{"compound": "LiCrSi2O6", "space_group": "C2/c", "method": "r2SCAN+U", "swelling with the Li, against the emptied crystal [%]": 3.0, "mean voltage for removing all the Li [V]": 4.58, "mean binding energy of the Li [eV per atom]": 4.58, "energy above rivals with all the Li removed [meV per atom]": 115, "energy above rivals once emptied of Li [meV per atom]": 115}